Computed values

DFT-r2SCAN run on Cu2V2Se3S3 [Pm] finished: formation energy = -0.57 eV per atom
rVV10 run on Cu2S3 [R-3m] (remark: doubtful: the reference from which the result counts may be unsound) finished: formation energy = -0.08 eV per atom
rev-vdW-DF2 run on TiSnS2Te2 [P-3m1] (remark: doubtful: it relaxed to a cell whose proportions differ from the given one's by over 8%) finished: formation energy = -0.65 eV per atom
DFT-r2SCAN run on Sn2C11Si [R3m] finished: formation energy = 0.58 eV per atom
DFT-PBEsol run on Mg2NbO3 [P-3m1] finished: formation energy = -2.44 eV per atom
PET-OMAD-S (machine-learned potential) run on ZrNb2MoGe4 [R-3m] finished: formation energy = -0.27 eV per atom
DFT-PBEsol run on Ba2Cu2Te2Se [C2/m] finished: formation energy = -1.02 eV per atom
DFT (LDA) run on Ni5GaP [P4/mmm] finished: formation energy = -0.52 eV per atom
PET-OMat-S (machine-learned potential) run on Cs2TlCl5 [I4mm] finished: formation energy = -1.57 eV per atom
DFT-PBEsol run on RbGeBi [P6_3mc] finished: formation energy = -0.16 eV per atom
DFT-r2SCAN run on Au4In3Sb [Cmmm] finished: formation energy = -0.16 eV per atom
PET-OMat-S (machine-learned potential) run on NbGe7C8 [P3m1] finished: formation energy = 0.38 eV per atom